DFT results

- AgY<sub>5</sub>Zn<sub>4</sub> [P4/mmm]: r²SCAN formation energy per atom -0.38 eV per atom
- AsSe<sub>2</sub>Ti<sub>2</sub> [R-3m]: r²SCAN+rVV10 imaginary part of the interband dielectric function at 3 eV 15, imaginary part of the interband dielectric function at 5 eV 6.2
- MgSb<sub>3</sub> [Pmm2]: r²SCAN+rVV10 imaginary part of the interband dielectric function at 0.5 eV 31, imaginary part of the interband dielectric function at 0.75 eV 51, imaginary part of the interband dielectric function at 1 eV 40, imaginary part of the interband dielectric function at 1.25 eV 28, imaginary part of the interband dielectric function at 1.5 eV 22, imaginary part of the interband dielectric function at 2 eV 24
- GaMg<sub>5</sub> [Amm2]: r²SCAN Ga 4s electron count per atom (filled states) 1.7, mean energy of the filled gallium 4s states measured from the Fermi level -5.98 eV, Ga 4p electron count per atom (filled states) 3.3, mean energy of the filled gallium 4p states measured from the Fermi level -2.78 eV
- BrGaH<sub>4</sub> [P1]: HSE06 calculated energy gap 3.70 eV
- Br<sub>6</sub>Cs<sub>2</sub>CuPu [C2/m]: r²SCAN+rVV10 magnetic moment per atom 0.50 μB per atom
- AuO<sub>6</sub>V<sub>2</sub> [Ibam]: HSE06 calculated direct band gap 1.72 eV, calculated band-gap energy (incl. SOC) 1.50 eV
- Ga<sub>4</sub>ScY [F-43m]: r²SCAN volume 18.3 Å³/atom
- CsHgSe<sub>3</sub>Tb [Cmcm]: r²SCAN+rVV10 (remark: 4f levels left out) E above hull 0.0 meV/atom, density 6.53 g/cm3, formation energy with SOC -1.467 eV per atom
- Ca2YScS4 [P2/m]: r²SCAN average Bader charge of Ca 1.44 e, average Bader charge of Y 1.83 e, average Bader charge of Sc 1.68 e, average Bader charge of S -1.59 e
- CuS<sub>5</sub>Sn<sub>2</sub>Ti [Cmc2<sub>1</sub>]: r²SCAN+rVV10 Cu-3d N(E<sub>F</sub>) per eV per Cu atom 0.10, Ti-3d N(E<sub>F</sub>) per eV per Ti atom 0.10, Sn-5s N(E<sub>F</sub>) per eV per Sn atom 0.14, Sn-5p N(E<sub>F</sub>) per eV per Sn atom 0.079, S-3p N(E<sub>F</sub>) per eV per S atom 0.13
- CuZnSb [F-43m]: r²SCAN optical reflectivity R at 450 nm 71 %, optical reflectivity R at 550 nm 60 %, optical reflectivity R at 633 nm 51 %, optical reflectivity R at 650 nm 50 %
- Mo<sub>5</sub>NbTa<sub>2</sub> [I4/mmm]: r²SCAN Re ε<sub>r</sub> at 633 nm wavelength -3.3, dielectric loss factor ε″ at 633 nm wavelength 21
- PbMg3Cl8 [R-3m]: HSE06 calculated energy gap 4.82 eV
- BFMg<sub>2</sub>O<sub>3</sub> [Pnma]: r²SCAN principal EFG component V<sub>zz</sub> at the B site 2.90 ×10²¹ V/m², asymmetry parameter of the electric field gradient at B 0.18, B quadrupolar coupling magnitude 2.84 MHz, B NQR frequency ν<sub>NQR</sub> (highest line) 1.43 MHz, principal EFG component V<sub>zz</sub> at the F site 0.56 ×10²¹ V/m², asymmetry parameter of the electric field gradient at F 0.27
- F<sub>19</sub>MgO<sub>5</sub>V<sub>6</sub> [P1]: r²SCAN+U+rVV10 shifted to the HSE06 gap n(0) 1.85, electronic contribution to the dielectric constant 3.41, RI at 589 nm 1.91, long-wavelength birefringence 0.156, birefringence (λ = 589 nm) 0.197, V-number 18
- As<sub>2</sub>CdCs<sub>2</sub>Rb<sub>2</sub> [R-3m]: r²SCAN+rVV10 average Bader charge of Cs 0.69 e, average Bader charge of Rb 0.73 e, average Bader charge of Cd -0.06 e, average Bader charge of As -1.39 e
- TiVZn6 [P-6m2]: r²SCAN volume 14.2 Å³/atom
- GaInSe<sub>3</sub> [Cmc2<sub>1</sub>]: r²SCAN+rVV10 Se 4p electron count per atom (filled states) 4.5, Se 4p-band center vs. VBM (occupied states) -2.10 eV
- N<sub>2</sub>ScTa [R3m]: r²SCAN CIE 1976 lightness 80, colour parameter a* -7, CIELAB b* 9, CIELAB chroma C* 11
- V2O3F [C2]: r²SCAN+U mean-field ordering temperature 267 K, θ<sub>CW</sub> 112 K [observed: V2O3F (rutile, P42/mnm): Curie-Weiss temperature = -70 K]
- AgF<sub>6</sub>Pt [C2/c]: r²SCAN stiffness coefficient c<sub>11</sub> 58.1 GPa, stiffness coefficient c<sub>12</sub> 27.6 GPa, stiffness coefficient c<sub>13</sub> 35.5 GPa, stiffness coefficient c<sub>22</sub> 51.0 GPa, stiffness coefficient c<sub>23</sub> 34.8 GPa, stiffness coefficient c<sub>33</sub> 70.6 GPa
- Br<sub>7</sub>InMg<sub>2</sub>Rb<sub>2</sub> [I4/mmm]: HSE06 calculated energy gap 4.37 eV
- Ag<sub>7</sub>F<sub>12</sub>Rh [R-3]: r²SCAN mean Ag Bader volume 18.0 Å³, mean Rh Bader volume 11.3 Å³, mean F Bader volume 13.4 Å³